DFT results

Compound, Space group, System, Method, Remark, Result
alpha-quartz SiO2, -, "hydrogen–hydrogen complex (H(i)–H(i)), charge -1, spin 1/2, about C2 symmetry, nucleus: O with 2 Si at 1.60 to 1.63 Å, 2.78 Å from the atom with the most spin, mean of 2 alike", HSE06 hybrid DFT, this charge is never the stable one, isotropic ¹⁷O HFCC -2.03 MHz; anisotropic part b of the ¹⁷O hyperfine interaction (A∥ = a_iso + 2b) -1.25 MHz; electric quadrupole interaction constant eQV_zz/h of O-17 -5.48 MHz; asymmetry parameter of the electric-field-gradient (EFG) tensor 0.13; atomic spin population (Voronoi partitioning) 0.008 electrons; PAW-sphere p spin population of the atom 0.005 electrons
AlSb, F-43m, "As on Al's site, neutral, 1e20 defects/cm³, 300 K, relaxation-time approximation", HSE06 (partly with r2SCAN force constants) + T-matrix and Boltzmann transport, "the same calculation in r2SCAN missed its lab check; from a small supercell, whose images affect the defect strongly", phonon frequency at 50% cumulative lattice thermal conductivity 2.2 THz; cutoff phonon mean free path for 50% accumulation of κ_lat 140 nm
the reaction CHNH* → HCN* + H* on Si-terminated NbSi2(10-12), -, -, rev-vdW-DF2, this method missed its lab check; the surface itself rearranges, activation barrier relative to the adsorbed reactant 0.97 eV
"SiH2(NMe2)2 adsorbed on fluorinated monoclinic HfO2(-111), with 18.3 F per nm²", -, "coverage 0.76 per nm², intact", r2SCAN+rVV10, "the surface is metastable, as it has a lower form; a bond of the surface opens", adsorbate net charge from Bader analysis 0.24 e; E_vac(after adsorption) − E_vac(before adsorption) -1.99 eV
4H-SiC, -, "barium replacing silicon, 4H polytype, quasi-cubic (k) Si site, charge -2, no free-carrier scattering, 1e20 defects/cm³", r2SCAN + T-matrix and Boltzmann transport, this method missed its lab check on dopants that give free carriers; the defect's scattering is probably a little low, ⟨τ_ph-def⁻¹⟩ at 2 THz 5.5 ns⁻¹; ⟨τ_ph-def⁻¹⟩ at 3 THz 800 ns⁻¹; ⟨τ_ph-def⁻¹⟩ at 4 THz 160 ns⁻¹; ⟨τ_ph-def⁻¹⟩ at 6 THz 66 ns⁻¹; ⟨τ_ph-def⁻¹⟩ at 8 THz 130 ns⁻¹; ⟨τ_ph-def⁻¹⟩ at 12 THz 130 ns⁻¹
F on O's site in amorphous Ga-Zn oxide (Ga:Zn = 1:5), -, "at an O site originally bonded to Zn at 1.82 Å, Zn at 2.05 Å, Zn at 2.12 Å, Zn at 2.18 Å", HISS, a learned potential made the glass; not checked against measurements; one site in one model, "energy of the oxygen vacancy filling reaction with half a molecule of F2 (defect charge 0 unfilled and +1 filled, Fermi level at the conduction band minimum, negative if favoured) -3.97 eV; energy of the oxygen vacancy filling reaction with half a molecule of F2 (defect charge +2 unfilled and +1 filled, Fermi level at the conduction band minimum, negative if favoured) -4.99 eV"
2H-AlN, -, "antisite aluminum on the nitrogen sublattice, charge 0, spin 1, about C3v symmetry, nucleus: N with 4 Al at 1.85 to 1.90 Å, 3.1 Å from the atom with the most spin, mean of 3 alike", PBEsol on HSE06 geometries, -, a_iso(¹⁴N) 1.14 MHz; nitrogen-14 anisotropic hyperfine parameter (A∥ − a)/2 0.43 MHz; ¹⁴N NQCC -0.80 MHz; atomic spin population (Voronoi partitioning) 0.018 electrons
single missing O atom in a stack of monoclinic HfO2(010) between two TiN(001) electrodes with 3.7 further O atoms per nm², -, "7.0 Å from the electrode's outer plane at interface 1, in the monoclinic HfO2, at a site bonded to 4 Hf, 9.4×10¹³ per cm²", r2SCAN meta-GGA, one site in one model; includes a wider rearrangement of the stack; a lone defect's would differ; not checked against measurements, "formation energy with the electron reservoir at the electrode Fermi level and O2 molecules as the atomic reservoir 6.22 eV; scavenging energy to move this site's O into the electrode (negative if favourable), on an inner site of the electrode's N, which is pushed towards the interface or into it 7.14 eV; ΔE_scav for O from this site into a N vacancy already present in the electrode (< 0 favourable) 1.87 eV; reaction energy for moving this site's oxygen atom to the nearer interface (negative = exothermic) 3.90 eV"
an isolated pair of neutral In and Hf atoms, -, "lowest electronic state found, relative to the separate atoms", scalar-relativistic LDA, "not checked against measurements; lacks spin-orbit coupling, which matters here", two-body interaction energy at 1.8 Å separation 8.331 eV; two-body interaction energy at 2 Å separation 2.419 eV; two-body interaction energy at 2.2 Å separation -0.360 eV; two-body interaction energy at 2.4 Å separation -1.591 eV; two-body interaction energy at 2.6 Å separation -2.199 eV
pair of H atoms in an O vacancy of amorphous InGaZnO4 (cooling rate 270 K/ps), -, "mean over sites, Fermi level at the conduction band minimum, against ½O2 and ½H2", r2SCAN meta-GGA, a learned potential made the glass; not checked against measurements, charged-state formation energy (q = +2) 2.36 eV; charged-state formation energy (q = 0) 3.74 eV
CHCHCCHCH* fragmentation step giving CHCHCCH* + CH* on an Mo(110) slab, -, -, harmonic transition-state theory on RPBE//rev-vdW-DF2, -, log10 of the forward rate coefficient in s⁻¹ at 200 °C 7.2; log10 of the forward rate coefficient in s⁻¹ at 300 °C 8.2; log10 of the forward rate coefficient in s⁻¹ at 400 °C 9.0; base-10 logarithm of the per-site reverse rate constant in s⁻¹ at 300 °C and unit coverages 1.1
gas-phase dissociative electron attachment e⁻ + SiCl3(NHMe) → SiCl3⁻ + NHMe, -, -, PBE0-D3(BJ)//ωB97X-D3(BJ), not checked against measurements, thermochemical onset at 0 K 1.43 eV